First-principles data

amorphous Ga-Zn-O with Ga:Zn = 1:1, Ga atom (bonded to 4 O at 1.84 to 1.87 Å), defect-free quenched configuration #1 by r²SCAN (remark: such values missed their lab check; a learned potential made the glass) => ⁷¹Ga quadrupolar coupling constant C_Q 12.6 MHz, electric-field-gradient (EFG) asymmetry η 0.61
W(001)/orthorhombic Hf<sub>0.5</sub>Zr<sub>0.5</sub>O<sub>2</sub>/W(001) stack with 6.0 extra O atoms per nm², O atom (bonded to 2 W at 2.10 to 2.23 Å and 2 Hf at 2.19 to 2.40 Å; 1.6 Å into the orthorhombic Hf0.5Zr0.5O2 from the electrode's outer plane that the polarization points away from) in a stack by r2SCAN ΔSCF (remark: atoms' shifts narrowly missed their lab check; one small model of the interface; the stack has a lower, rebuilt form; the shift's zero is unsure by a few tenths of an eV) => O 1s BE shift (vs. mean line in orthorhombic Hf<sub>0.5</sub>Zr<sub>0.5</sub>O<sub>2</sub>, 3–5.5 Å from the metal) -0.54 eV
the product complex of the gas-phase reaction Si(OCH3)3(CH2CH2CH3) + Si(O)(OSiH3)3 → Si(OCH3)3(CH2CH2CH2) + Si(OH)(OSiH3)3, doublet; second reactant: a molecular model of a non-bridging oxygen, which is an Si-O radical; surface modeled: silica by PBE0-D3(BJ)//ωB97X-D3(BJ) (remark: not checked against measurements) => relative enthalpy ΔH at 298 K (isolated reactants taken as zero) -137.0 kJ mol⁻¹
alpha-Ca, at the r2SCAN equilibrium geometry by LAK + Boltzmann transport with a constant mean free path (remark: not checked against measurements) => three-axis average of the transverse orbital MR at a field-mean free path product of 100 T nm 1.5 %, three-axis average of the transverse orbital MR at a field-mean free path product of 1000 T nm 45 %, longitudinal Lorentz-force magnetoresistance Δρ/ρ<sub>0</sub> (three-axis mean, B × mean free path = 100 T nm) 1.2 %, longitudinal Lorentz-force magnetoresistance Δρ/ρ<sub>0</sub> (three-axis mean, B × mean free path = 1000 T nm) 34 %
tetragonal PbTiO<sub>3</sub>, point defect In<sub>Pb</sub> by r²SCAN => closest indium–oxygen distance, charge state +1 2.31 angstrom, In off-site displacement, q = +1 0.20 angstrom
TiN [#225], [011]-oriented step edge on the (100) face, vicinal (5 -1 1), terrace width = 7.4 Å, step height = 1 layer, unreconstructed, minimum-energy edge termination (PBEsol, midpoint μ), CN_min = 3 (N), N excess vs bulk + terraces = 0.5 atoms/period, site: N with CN = 3, r<sub>cut</sub> = 2.53 Å by GGA-PBEsol => outward displacement from the bulk position normal to the vicinal surface -0.14 angstrom, average bond length change relative to bulk -8.4 %
F-loss channel forming ReF<sub>2</sub>⁻ in DEA to gaseous ReF<sub>3</sub> by ωB97M-V//ωB97X-D3(BJ) (remark: not checked against measurements) => thermochemical threshold at 0 K 2.73 eV
amorphous phase of In-Ga-Zn-O with 1:1:4 cation stoichiometry, Zn atom (bonded to 4 O; 2.95 Å from the defect) at an O vacancy holding one H (charge -1; as H on metal; the missing O was bonded to 4 Zn; nearest metals Zn at 1.9 Å, Zn at 2.1 Å, Zn at 2.1 Å, Zn at 2.8 Å and Zn at 3.0 Å) by HSE06 on r2SCAN geometries (remark: such values missed their lab check; a learned potential made the glass; it may ionize in a larger cell; metals trap two of the electrons, and in HSE06 such forms are almost never as stable as charge +1) => ⁶⁷Zn quadrupolar coupling constant C_Q -13.7 MHz
bare Cu(111) substrate, ordered monolayer of the carboxylic acid C13H10O2 (R-COOH → RCOO* + ½ H2, R = biphenyl-4-yl), coverage 3.64 molecules nm⁻², 1 per surface cell by rev-vdW-DF2 (remark: not checked against measurements) => energy of reaction per attached molecule starting from the unfunctionalised substrate and the gas (negative if downhill) -1.18 eV, area-normalised energy of reaction between the uncoated substrate and the vapour (negative when exothermic) -4.3 eV/nm², bare-surface work function Φ<sub>0</sub> 5.07 eV
methyl-terminated OSG (SiCOH) with Me/Si ≈ 0.67 (Si<sub>27</sub>C<sub>18</sub>O<sub>45</sub>H<sub>54</sub> cell), one Ne atom, at the migration bottleneck of one glass model, centred 1.88 Å from the nearest atom before gas insertion, tightest contact 2.09 Å from guest Ne to host H by rev-vdW-DF2 on r2SCAN+rVV10 geometries (remark: not checked against measurements; the glass is a bond-switching model) => activation energy for permeation, from the gas phase to the top of the easiest path through the glass 0.30 eV, E<sub>a</sub> for diffusion (highest transition state on the easiest route through the glass vs. the most stable site) 0.39 eV
conversion of gaseous IrH(PF<sub>3</sub>)<sub>4</sub> + 1/2 CH<sub>3</sub>OH into solid iridium and the gaseous by-products 4 PF<sub>3</sub> + 1/2 CH<sub>4</sub> + 1/2 H<sub>2</sub>O by ωB97M(2) with measured sublimation enthalpies (remark: the same calculation in ωB97M-V missed its lab check) => reaction enthalpy at 298 K 2.48 eV
gas-phase reaction AlH2(NHtBu) → AlH + tBuNH2 by ωB97M(2)//PBE0-D3(BJ) (remark: not checked against measurements) => enthalpy of reaction at 298 K 209.8 kJ mol⁻¹
dissociation of adsorbed P2 into 2 P adatoms on the Si-terminated NbSi<sub>2</sub>(10-12) surface by harmonic transition-state theory on RPBE//rev-vdW-DF2 (remark: the surface itself rearranges) => log10 of the forward rate coefficient in s⁻¹ at 200 °C 5.5, log10 of the forward rate coefficient in s⁻¹ at 300 °C 6.8, log10 of the forward rate coefficient in s⁻¹ at 400 °C 7.8
isolated Zr⁰–Ta⁰ atom pair, lowest-lying state found, measured from the free-atom dissociation limit by scalar-relativistic ωB97M-V (remark: not checked against measurements; lacks spin-orbit coupling, which matters here) => interaction energy ΔE<sub>int</sub> at 1.8 Å 0.834 eV, interaction energy ΔE<sub>int</sub> at 2 Å -1.566 eV
a-InGaZnO<sub>4</sub> with 6.9 OH/nm², reaction O-H* + O-SiH2(NHtBu)* → (O)2SiH2* + tBuNH2 (later ligand exchange; following O-H* + SiH2(NHtBu)2 → O-SiH2(NHtBu)* + tBuNH2; the grafted Si is bonded to one O of the surface), surface cell area 1.16 nm² by r2SCAN+rVV10 (remark: not checked against measurements; may be largely strain; one patch of a glass that a learned potential made; other bonds change too) => energy change of reaction, final state = separated products 1.30 eV, ΔE<sub>des</sub> of the gaseous product 0.72 eV
surface reaction SiCl<sub>3</sub>CH<sub>2</sub>CHCH<sub>2</sub>_ads → CH<sub>2</sub>CHCH<sub>2</sub>_ads + SiCl<sub>3</sub>_ads at the Ni/Si-terminated (111) surface of NiSi by RPBE//rev-vdW-DF2 (remark: only an estimate, as no saddle converged) => activation energy from the adsorbed reactant 2.51 eV, transition-state energy relative to the gas-phase reactant 1.94 eV
gas-phase dissociation Cu(acac)(OH2)⁺ → Cu(acac)⁺ + H2O, acac: acetylacetonato by ωB97M-V//ωB97X-D3(BJ) (remark: not checked against measurements; the double hybrid and the other functionals disagree; a structure keeps a stray imaginary mode) => reaction energy for dissociation at 0 K 1.67 eV
CdS [P63mc], slip by 1/3[1-100] on (0001), in the glide set, under 2% tensile biaxial strain in the plane by HSE06 on r2SCAN geometries (remark: not checked against measurements) => γ<sub>us</sub> (normal relaxation only) 555 mJ/m², generalized stacking fault energy (GSFE) at the end of the slip path, relaxed only normal to the fault plane 21.1 mJ/m²
SiClI* → SiCl* + I* on the Si-terminated (10-11) surface of hexagonal MoSi<sub>2</sub> by rev-vdW-DF2 (remark: this method missed its lab check; the surface itself rearranges; the saddle has no imaginary mode on a rigid slab; the barrier may be too low, as DFT didn't follow the whole path) => activation energy from the adsorbed reactant 0.34 eV
free-standing (101) slab of nonpolar orthorhombic (Pbcn) HfO<sub>2</sub> with 12 cation layers, indices defined for lattice constants 4.9, 5.7, 5.2 Å, nothing adsorbed by r2SCAN+rVV10 (remark: not checked against measurements) => effective coordination number (ECN) in cation layer 1 from the surface, top and bottom averaged 5.0, effective coordination number (ECN) in cation layer 2 from the surface, top and bottom averaged 5.4, effective coordination number (ECN) in cation layer 3 from the surface, top and bottom averaged 5.7, effective coordination number (ECN) in cation layer 4 from the surface, top and bottom averaged 5.9, effective coordination number (ECN) in cation layer 5 from the surface, top and bottom averaged 5.9, effective coordination number (ECN) in cation layer 6 from the surface, top and bottom averaged 5.9
the reactant complex of the gas-phase reaction MoCl5 + Si(NH2)4 → Mo(NHSi(NH2)3)Cl4 + HCl, doublet; second reactant: a molecular model of an amino group; surface modeled: silicon nitride by PBE0-D3(BJ)//ωB97X-D3(BJ) (remark: not checked against measurements) => relative enthalpy ΔH at 298 K (isolated reactants taken as zero) -113.4 kJ mol⁻¹
4H-SiC [#186], point defect S<sub>Si</sub>, quasi-cubic Si site, spin moment 1 μB in charge state -1 and 0 μB in charge state -2 by HSE (remark: such values missed their lab check) => reorganisation energy λ for q = -1, starting at the q = -2 equilibrium geometry 0.46 eV, S (q = -1, from the q = -2 geometry) 11, effective phonon energy at charge -1, -1/-2 configuration coordinate 38 meV, reorganisation energy λ for q = -2, starting at the q = -1 equilibrium geometry 0.45 eV, S (q = -2, from the q = -1 geometry) 8.4, effective phonon energy at charge -2, -1/-2 configuration coordinate 47 meV
two H at a single O vacancy site in amorphous In Zn oxide with In and Zn in the atomic ratio 1:3, averaged across sites by DD-PBE0 (remark: a learned potential made the glass; not checked against measurements) => lowest barrier for a single H hop between metal atoms, charge state 0 0.60 eV
gaseous OsO2⁺, doublet, cation of: osmium dioxide by ωB97X-D3(BJ) => r(Os-O) (center to ligand) 1.649 angstrom, θ_O-Os-O 118 °
gas-phase reaction BCl2(OPh) → BCl2 + OPh by CCSD(T)//PBE0-D3(BJ) (remark: not checked against measurements) => bond-breaking enthalpy at 298 K 480.8 kJ mol⁻¹
O3≡Si• dangling bond near the SiO<sub>2</sub>/Si<sub>0.5</sub>Ge<sub>0.5</sub>(001) interface, with the Si<sub>0.5</sub>Ge<sub>0.5</sub> pseudomorphically strained to Si, 3.6 Å into the amorphous SiO2 from interface 2, total charge 0, reaction: Si• + H2 → Si-H + H by r2SCAN+rVV10 (remark: one path at one site in one model; the same calculation in HSE06 missed its lab check) => barrier for the forward reaction 0.47 eV, backward barrier 0.08 eV, reaction energy (negative = exothermic) 0.39 eV
cleavage of the Ge–H bond in the SiGe cluster model GeH<sub>2</sub>(SiH<sub>3</sub>)–H by HF in aqueous solution, with 3 extra water molecules treated explicitly, 1 mol L⁻¹ etchant, direct pathway involving no adduct by LC-ωPBE-D3(BJ)/SMD//B3LYP-D4 (remark: this method missed its lab check; ωB97M-V's barriers for Ge and SiGe are far above those from measured etch rates) => maximum Gibbs energy rise from the reactants or any minimum to a later transition state at 25 °C 149.0 kJ mol⁻¹, per-bond log10 TST rate (rate in s⁻¹) for 1 M etchant at T = 25 °C -13.3
stepped Ru(10-15) with one Ru atom at a depth of 0.8 Å replaced by Pt by rev-vdW-DF2 (remark: this method missed its lab check on pure metals) => E<sub>f</sub>(Pt_Ru) with respect to solid Pt and Ru -0.51 eV, segregation energy E<sub>seg</sub> with respect to the same type of site at a depth of 3.9 Å (negative if this site is favoured) -0.50 eV
the reaction CNH2* → CNH* + H* on Si-terminated IrSi(011) (axes b < a < c) by RPBE//rev-vdW-DF2 => activation energy from the adsorbed reactant 1.32 eV
wurtzite-type ZnO containing Si at 4.17% of cation sites and charge-balancing cation vacancies at 4.17% of cation sites, σ = 0, monodomain, single SQS configuration, Zn<sub>44</sub>Si<sub>2</sub>O<sub>48</sub> by GGA-PBEsol (remark: not checked against measurements) => elastic stiffness constant C<sub>11</sub> 177 GPa, elastic stiffness constant C<sub>12</sub> 103 GPa, elastic stiffness constant C<sub>13</sub> 91 GPa, elastic stiffness constant C<sub>33</sub> 192 GPa, elastic stiffness constant C<sub>44</sub> 34 GPa
H atom in an interstitial position near the boundary between nitrided SiO<sub>2</sub> and 4H-SiC polar faces, 4.9 Å into the 4H-SiC from interface 1, the Si face, (0001), of 4H-SiC against nitrided SiO2, bonded to 1 C + 1 Si at charge +1, bonded to 4 Si at charge -1 by HSE (remark: one site in one model) => net spin magnetic moment in charge state +1 0.00 μ_B, H–C bond length, the shortest bond of the H atom, in charge state +1 1.107 angstrom, q<sub>IAO</sub>(H), charge state +1 0.22 e
amorphous In-Ga-Zn oxide (In:Ga:Zn = 2:1:2), O atom (neighbours Ga at 1.95 Å (which has 5 O), Zn at 1.99 Å (3 O), Zn at 2.10 Å (6 O), Zn at 2.25 Å (5 O); 3.06 Å from the defect) at an O vacancy holding one H (charge 0; as H on metal; the missing O was bonded to 2 In and 2 Zn; nearest metals Zn at 1.9 Å, In at 2.1 Å, In at 2.3 Å, Zn at 2.4 Å and Ga at 2.7 Å) by HSE06 on r2SCAN geometries (remark: not checked against measurements; a learned potential made the glass; it may ionize in a larger cell; this form is never the stable one in HSE06) => ¹⁷O Fermi contact term -79.0 MHz, smallest-magnitude principal value of the ¹⁷O hyperfine tensor -62.0 MHz, intermediate-magnitude principal value of the ¹⁷O hyperfine tensor -62.0 MHz, largest-magnitude ¹⁷O A-tensor principal component -112 MHz